DFT results

r2SCAN meta-GGA run on Mo in hcp Ru at the symmetric tilt grain boundary with boundary plane (10-12) and rotation axis [1-210], on the most open Ru site of the GB, 1 solute/0.69 nm² (remark: this method missed its lab check) finished: segregation energy from a substitutional site in bulk Ru (negative if bound) = -0.26 eV